Calculated properties

Within PBEsol, a (112̄0)-oriented slab of LiYbPb (ca. 10 Å thick) is found to have an electron work function of 3.51 eV.